First-principles data

1. orthorhombic Ti3Pt2PdIn2Al [Amm2]: AM05 (remark: doubtful: the average over energy may be far from the value at the Fermi level itself, and can even change the other way) density of states within about 0.2 eV of the Fermi level 0.659 states/eV per atom
2. orthorhombic GaAlAsSb [Pmm2]: PET-OMAD-S (machine-learned potential) elastic Debye temperature 293.1 K